DFT results

At the DFT-r2SCAN level, triclinic SrTiO in P-1 (spin polarization neglected) shows a density of 4.84 g/cm^3, a cohesive energy of the solid of 5.03 eV per atom and a N(EF) of 0.393 per eV per atom.

At the DFT-r2SCAN level, Ba3Cu2O5 in Cm shows a density of 5.89 g/cm^3, an E_compound − E_competing phases of 89 meV per atom and a cohesive energy of the solid of 4.78 eV per atom.